First-principles data

Within transition-state theory on ωB97M-V//r²SCAN+rVV10, the reaction O-[C4H12NSi]* + Hf(OiPr)4 → O-Hf(OiPr)3* + [C4H12NSi]OiPr (Hf(OiPr)4 = tetraisopropoxohafnium) at a full inhibitor layer of bis(dimethylamino)dimethylsilane (bound by SiMe2(NMe2)2 + H* → SiC4H12N* + C2H7N; 1.7 per nm²), less one molecule per cell, on non-crystalline HfO2 with 6.7 surface OH groups per square nanometer (1.19 nm² supercell, gas pressure 10 Pa) (remark: not checked against measurements; crowded by its periodic images; one patch of a glass that a learned potential made; with estimated vibrations) is found to have a log k (base 10, k in s⁻¹) for the surface reaction from the adsorbed state at 250 °C of -1.6.